indium gallium zinc oxide, oxygen recoil atom, layered Ga/Zn-ordered structure (b < a < c), PKA bonded to 1 Ga and 3 In, 182-atom supercell at 0 K, recoil along [-0.93 1 -0.13], 51° from aiming at a bonded neighbour, passing 0.7 Å from the O atom 3.3 Å ahead, one trajectory after a 20.6 eV recoil
functional: PBEsol on r2SCAN geometries
remark: not checked against measurements; may be off, as a trajectory didn't conserve energy well
highest potential energy of any trajectory frame, referenced to the ideal crystal: 14.10 eV

molybdenum(IV) sulfide, molybdenum recoil atom, 2H, atom with 6 S neighbours, 150-atom supercell, 0 K, lattice constants from r2SCAN+rVV10, PKA direction ≈3° from [101̄0], 65° from the direction to a bonded neighbour, path passing 1.4 Å from the Mo atom 2.8 Å along it, one MD run with a 51.4 eV PKA
functional: HSE06 on r2SCAN geometries
remark: not checked against measurements
highest potential energy of any trajectory frame, referenced to the ideal crystal: 42.94 eV